DFT results

DFT-PBEsol predicts that Ru₂Co₂NiAl₅ (Amm2) has an incompressibility of 197 GPa.
optB88-vdW predicts that Ag_Rh (next to 1 Co and 6 La) in La₆Rh₂CoPt (R3) (1-in-8 replacement) (remark: doubtful: it includes the strain energy of another functional's geometry) has a substitution energy E_sub of 1.4 eV.
DFT-PBEsol predicts that an Ag₇Cu(1 1 0) slab (P4/mmm) (6.1 Å slab) has an electron work function of 4.4 eV.
DFT-PBEsol gives a neutral Si-on-Ni antisite in V2CoNiSi2 (R-3m) (24-atom cell) a N(E) within ~0.4 eV of E_F of 0.855 states/eV per atom, a spin polarisation near the Fermi level of 6.76 %, a net magnetic moment of the simulation cell (spin only) of 1.792 μB and a maximum local spin moment of 0.230 μB.